DFT results

PBEsol gives RuCu3Al6 (P3m1) a formation energy of -0.33 eV/atom.
PET-OMat-S (machine-learned potential) predicts that rhombohedral BiAg$_{3}$Rb$_{2}$CsSb (R3m) has a formation energy of -0.31 eV/atom.